With MACE-MPA-0 (machine-learned potential), we obtain for a neutral tin vacancy defect in SnGeSi6 (Pmm2) (32-site supercell, all Δμ = 0 relative to the elemental phases) a formation energy of 1.78 eV.